DFT results

Crystal, Space group, Method, Result
Fe2P-type Pt₂Ge, -, r2SCAN, enthalpy of formation -0.36 eV per atom
Ti3AlO, Cmcm, linear response in r2SCAN, EPC constant λ calculated with r2SCAN 0.40
Al₃Tc, "Immm, orthorhombic", r2SCAN+rVV10, compression modulus 155 GPa
gallium monoarsenide, -, "strained cells' levels (r2SCAN, without spin-orbit coupling)", deformation potential E_def of the valence band 2.3 eV
(001) Cu₂AgAsTe₄ surface, "I4̄2m, tetragonal", r2SCAN+rVV10, γ_surf 0.49 J/m^2
Na4SiO4, P-1, "HSE06, without spin-orbit coupling", calculated photodiode band gap 5.04 eV
Nb₅Sr₂O₉, "P4/mmm, tetragonal", r2SCANh, calculated bandgap 0.00 eV
CdSnGeAsP, P1, HSE06, calculated bandgap 0.07 eV